[r²SCAN+rVV10] MgNi₅ in Cmmm, (100) surface plane, film thickness 10.7 Å: density of states within about 0.2 eV of the Fermi level = 0.981 states/eV per atom, spin polarisation near the Fermi level = -69.69 %, largest spin moment on one atom = 0.850 μB
[DFT-r2SCAN] Mg₃WRh₄ in I4/mmm: density of states within about 0.2 eV of the Fermi level = 0.261 states/eV per atom